Calculated properties

At the r²SCAN+rVV10 level, Sn substituting for Al at the coincidence interface of Al-terminated θ-CuAl2(001) with two sheets of graphene (most stable site, one solute atom per 1.08 nm², matched at 3:20 surface cells, rotated by 15°, graphene strained by 3.5% and -0.4%) (remark: an idealized interface, with no sites tried inside the graphene) shows a solute-to-nearest-Cu distance for the Sn solute of 2.63 angstrom, a solute-to-nearest-Al distance for the Sn solute of 2.77 angstrom, a solute-to-nearest-C distance for the Sn solute of 3.32 angstrom, a Bader charge of the tin solute of -0.12 e and a Voronoi cell volume of the Sn solute of 22.8 Å^3.